First-principles data

- monoclinic ordered Hf₀.₅Zr₀.₅O₂ [Pc], Mg_Hf–Hᵢ center, atomically ordered alloy, global-minimum geometry for each charge state q: DFT-HSE06 (remark: not checked against measurements) algebraically smallest eigenvalue of P_ij, the elastic dipole tensor, in the -1 charge state with E_F at the valence-band edge (positive if the crystal expands) 0.2 eV, middle eigenvalue of the elastic dipole tensor, charge state -1, E_F at the valence band maximum (positive for lattice expansion) 2.7 eV, P_max(q = -1, E_F = E_VBM), largest eigenvalue of the elastic dipole tensor (positive = expansion) 5.4 eV
- monoclinic IGZO (InGaZnO₄) [P2/m], N_O–V_In center, ordered cation distribution, stable (not metastable) configuration for each charge state: DFT-HSE06 (remark: depends on the cell's size; not checked against measurements) algebraically smallest eigenvalue of P_ij, the elastic dipole tensor, in the +2 charge state with E_F at the valence-band edge (positive if the crystal expands) -0.3 eV, middle eigenvalue of the elastic dipole tensor, charge state +2, E_F at the valence band maximum (positive for lattice expansion) 12.4 eV, P_max(q = +2, E_F = E_VBM), largest eigenvalue of the elastic dipole tensor (positive = expansion) 26.7 eV
- hexagonal La2O3 [P-3m1], Ge on La's site next to interstitial H, in its lowest form at each charge: DD-r2SCAN (remark: not checked against measurements) algebraically smallest eigenvalue of P_ij, the elastic dipole tensor, in the +2 charge state with E_F at the valence-band edge (positive if the crystal expands) -6.9 eV, middle eigenvalue of the elastic dipole tensor, charge state +2, E_F at the valence band maximum (positive for lattice expansion) -4.6 eV, P_max(q = +2, E_F = E_VBM), largest eigenvalue of the elastic dipole tensor (positive = expansion) 8.0 eV
- diamond cubic Si [Fd-3m], Ga on Si's site next to interstitial Cu, in its lowest form at each charge: DFT-r2SCAN lowest eigenvalue of the elastic dipole tensor in charge state 0 (positive for lattice expansion) 4.2 eV, P_2 (q = 0), elastic dipole tensor eigenvalue with P_1 ≤ P_2 ≤ P_3 (positive for expansion) 4.2 eV, largest principal value of the elastic dipole tensor in charge state 0 (positive for lattice expansion) 5.1 eV
- α-quartz silica, point defect Cr_Si, charge-state-specific ground-state geometry: DFT-r2SCAN (remark: the supercell may bias an open shell's anisotropy; not checked against measurements) algebraically smallest eigenvalue of P_ij, the elastic dipole tensor, in the -1 charge state with E_F at the valence-band edge (positive if the crystal expands) 1.6 eV, middle eigenvalue of the elastic dipole tensor, charge state -1, E_F at the valence band maximum (positive for lattice expansion) 1.7 eV, P_max(q = -1, E_F = E_VBM), largest eigenvalue of the elastic dipole tensor (positive = expansion) 7.1 eV
- cubic Y2O3 [Ia-3], F on O's site next to N on O's site, in its lowest form at each charge: DFT-HSE06 (remark: the supercell may bias an open shell's anisotropy; not checked against measurements) algebraically smallest eigenvalue of P_ij, the elastic dipole tensor, in the +1 charge state with E_F at the valence-band edge (positive if the crystal expands) 2.2 eV, middle eigenvalue of the elastic dipole tensor, charge state +1, E_F at the valence band maximum (positive for lattice expansion) 3.8 eV, P_max(q = +1, E_F = E_VBM), largest eigenvalue of the elastic dipole tensor (positive = expansion) 5.7 eV
- β-Ga2O3 [C2/m], F on O's site next to a vacancy of O, in its lowest form at each charge: DD-r2SCAN (remark: the pair may not be bound; not checked against measurements) algebraically smallest eigenvalue of P_ij, the elastic dipole tensor, in the +3 charge state with E_F at the valence-band edge (positive if the crystal expands) 0.5 eV, middle eigenvalue of the elastic dipole tensor, charge state +3, E_F at the valence band maximum (positive for lattice expansion) 4.4 eV, P_max(q = +3, E_F = E_VBM), largest eigenvalue of the elastic dipole tensor (positive = expansion) 13.8 eV
- 4H-silicon carbide, P_Si–Fᵢ center, charge-state-specific ground-state geometry: DFT-r2SCAN (remark: not checked against measurements) lowest eigenvalue of the elastic dipole tensor in charge state 0 (positive for lattice expansion) 7.6 eV, P_2 (q = 0), elastic dipole tensor eigenvalue with P_1 ≤ P_2 ≤ P_3 (positive for expansion) 9.3 eV, largest principal value of the elastic dipole tensor in charge state 0 (positive for lattice expansion) 10.2 eV
- monoclinic zirconia, point defect Cᵢ, lowest-energy structure on the migration pathway: DFT-HSE06 (remark: not checked against measurements) algebraically smallest eigenvalue of P_ij, the elastic dipole tensor, in the -2 charge state with E_F at the valence-band edge (positive if the crystal expands) 5.6 eV, middle eigenvalue of the elastic dipole tensor, charge state -2, E_F at the valence band maximum (positive for lattice expansion) 10.2 eV, P_max(q = -2, E_F = E_VBM), largest eigenvalue of the elastic dipole tensor (positive = expansion) 18.5 eV
- beta-Si3N4 [P63/m], vacancy of Si next to interstitial H, in its lowest form at each charge: DFT-r2SCAN (remark: not checked against measurements) algebraically smallest eigenvalue of P_ij, the elastic dipole tensor, in the -3 charge state with E_F at the valence-band edge (positive if the crystal expands) 2.9 eV, middle eigenvalue of the elastic dipole tensor, charge state -3, E_F at the valence band maximum (positive for lattice expansion) 9.7 eV, P_max(q = -3, E_F = E_VBM), largest eigenvalue of the elastic dipole tensor (positive = expansion) 12.5 eV
- alpha-Al2O3 [R-3c], Cl on O's site, in its lowest form at each charge: DFT-r2SCAN (remark: not checked against measurements) algebraically smallest eigenvalue of P_ij, the elastic dipole tensor, in the +1 charge state with E_F at the valence-band edge (positive if the crystal expands) 10.9 eV, middle eigenvalue of the elastic dipole tensor, charge state +1, E_F at the valence band maximum (positive for lattice expansion) 15.9 eV, P_max(q = +1, E_F = E_VBM), largest eigenvalue of the elastic dipole tensor (positive = expansion) 28.6 eV
- monoclinic hafnium oxide, point defect Fe_Hf, charge-state-specific ground-state geometry: DFT-r2SCAN (remark: the spin is unsure; the supercell may bias an open shell's anisotropy; not checked against measurements) lowest eigenvalue of the elastic dipole tensor in charge state 0 (positive for lattice expansion) -10.2 eV, P_2 (q = 0), elastic dipole tensor eigenvalue with P_1 ≤ P_2 ≤ P_3 (positive for expansion) -4.4 eV, largest principal value of the elastic dipole tensor in charge state 0 (positive for lattice expansion) 0.3 eV
- L12 Al3Sc [Pm-3m], Zn on Al's site: DFT-PBEsol (remark: not checked against measurements) P_min, lowest principal value of the elastic dipole tensor P_ij (P > 0 for expansion) -1.3 eV, intermediate eigenvalue of the elastic dipole tensor (positive for lattice expansion) -0.7 eV, highest principal component of the elastic dipole tensor, P_max (positive for expansion of the host) -0.7 eV
- cubic diamond (carbon), point defect Cd_C, charge-state-specific ground-state geometry: DFT-r2SCAN lowest eigenvalue of the elastic dipole tensor in charge state 0 (positive for lattice expansion) 38.8 eV, P_2 (q = 0), elastic dipole tensor eigenvalue with P_1 ≤ P_2 ≤ P_3 (positive for expansion) 39.0 eV, largest principal value of the elastic dipole tensor in charge state 0 (positive for lattice expansion) 52.0 eV
- c-indium oxide, Ca_In–V_In center, lowest-energy structure on the migration pathway: DFT-PBEsol (remark: the pair may not be bound; a rival form or path lies close; not checked against measurements) algebraically smallest eigenvalue of P_ij, the elastic dipole tensor, in the -4 charge state with E_F at the valence-band edge (positive if the crystal expands) 12.0 eV, middle eigenvalue of the elastic dipole tensor, charge state -4, E_F at the valence band maximum (positive for lattice expansion) 13.5 eV, P_max(q = -4, E_F = E_VBM), largest eigenvalue of the elastic dipole tensor (positive = expansion) 19.6 eV
- germanium-I, P_Ge–Hᵢ center, charge-state-specific ground-state geometry: DFT-r2SCAN lowest eigenvalue of the elastic dipole tensor in charge state 0 (positive for lattice expansion) -0.5 eV, P_2 (q = 0), elastic dipole tensor eigenvalue with P_1 ≤ P_2 ≤ P_3 (positive for expansion) -0.5 eV, largest principal value of the elastic dipole tensor in charge state 0 (positive for lattice expansion) 4.6 eV